According to r2SCAN+rVV10, a 4-atom Rh cluster on bare monoclinic ZrO2(-111) (unreacted with the surface) (remark: this method missed its lab check) has a heaped or upright minus flat-lying energy difference of -0.49 eV. At the RPBE level, a 2-atom Zn cluster on bare β-Mo2N(001) (unreacted with the surface) (remark: the same calculation in r2SCAN+rVV10 missed its lab check) shows a heaped or upright minus flat-lying energy difference of 0.27 eV. According to rev-vdW-DF2, Mg_5 on unpassivated Ge(100) p(2×2) (buckled-dimer reconstruction) (prior to any reaction with the substrate) (remark: the same calculation in r2SCAN+rVV10 missed its lab check; an atom lies within the surface; may include a change of the surface itself; a larger cell may hold a lower, longer shape; the flat form isn't level) has a heaped or upright minus flat-lying energy difference of 0.56 eV. According to RPBE, a 5-atom Nb cluster on Ir(111) (unreacted with the surface) (remark: the same calculation in r2SCAN+rVV10 missed its lab check) has a heaped or upright minus flat-lying energy difference of 0.91 eV. At the rev-vdW-DF2 level, the clean m-HfO$_2$(-111) surface with an adsorbed Nb_3 cluster (prior to any reaction with the substrate) (remark: the same calculation in r2SCAN+rVV10 missed its lab check; the heaped form may be barely stable, or a saddle) shows a heaped or upright minus flat-lying energy difference of 1.94 eV. According to HSE06+D3(BJ)//r2SCAN+rVV10, In_4/β-Si$_3$N$_4$(10-10) with surface NH$_2$ and NH densities of 4.5 and 4.5 nm⁻², respectively (prior to any reaction with the substrate) (remark: the same calculation in r2SCAN+rVV10 missed its lab check; may include a change of the surface itself) has a heaped or upright minus flat-lying energy difference of 0.67 eV. At the rev-vdW-DF2 level, Ta_6 cluster on 1L-MoTe$_2$ (prior to any reaction with the substrate) (remark: the same calculation in r2SCAN+rVV10 missed its lab check; the flat form isn't level) shows a heaped or upright minus flat-lying energy difference of -3.25 eV. At the DFT (PBEsol) level, a 5-atom Mg cluster on Al(111) (unreacted with the surface) (remark: the same calculation in r2SCAN+rVV10 missed its lab check) shows a heaped or upright minus flat-lying energy difference of 0.43 eV. According to RPBE, supported Fe_6 on the bare CoSi$_2$(111) surface terminated by the Si-Co-Si trilayer (prior to any reaction with the substrate) (remark: the same calculation in r2SCAN+rVV10 missed its lab check; the flat form isn't level) has a heaped or upright minus flat-lying energy difference of 0.87 eV. At the HSE06+D3(BJ)//r2SCAN+rVV10 level, a 4-atom palladium cluster supported on monolayer SnS$_2$ in the 1T phase (prior to any reaction with the substrate) (remark: the same calculation in r2SCAN+rVV10 missed its lab check; rests on an intact structure that is metastable against reacting with the surface; the flat form isn't level) shows a heaped or upright minus flat-lying energy difference of 1.46 eV. At the r2SCAN+rVV10 level, an adsorbed Ag3 cluster on an α-cristobalite SiO$_2$(101) slab with areal densities of 2.4 nm⁻² for OSi(CH3)3 and 2.4 nm⁻² for OH (prior to any reaction with the substrate) (remark: this method missed its lab check; may include a change of the surface itself; an atom lies within the surface; the flat form isn't level) shows a heaped or upright minus flat-lying energy difference of -0.14 eV. At the r2SCAN+rVV10 level, Nb_5 on α-Al$_2$O$_3$(0001) with 15.3 μ-OH per nm² (hydroxylated surface) (prior to any reaction with the substrate) (remark: this method missed its lab check; may include a change of the surface itself; rests on an intact structure that is metastable against reacting with the surface) shows a heaped or upright minus flat-lying energy difference of -2.20 eV. According to DFT (PBEsol), an adsorbed aluminum cluster of 2 atoms on clean RuO$_2$(110) (prior to any reaction with the substrate) (remark: the same calculation in r2SCAN+rVV10 missed its lab check; rests on an intact structure that is metastable against reacting with the surface; the slab's magnetism may be an artefact; the heaped form may be barely stable, or a saddle) has a heaped or upright minus flat-lying energy difference of 3.65 eV. At the DFT (PBEsol) level, Pd_6 cluster on 1L-MoSe$_2$ (prior to any reaction with the substrate) (remark: the same calculation in r2SCAN+rVV10 missed its lab check) shows a heaped or upright minus flat-lying energy difference of 0.01 eV. At the RPBE level, Mn5 cluster on Ta(110) (prior to any reaction with the substrate) (remark: the same calculation in r2SCAN+rVV10 missed its lab check; its magnetic state differs between methods) shows a heaped or upright minus flat-lying energy difference of 1.00 eV. According to RPBE, a 4-atom Re cluster on Ti(0001) (unreacted with the surface) (remark: the same calculation in r2SCAN+rVV10 missed its lab check; the slab's magnetism may be an artefact) has a heaped or upright minus flat-lying energy difference of 2.01 eV.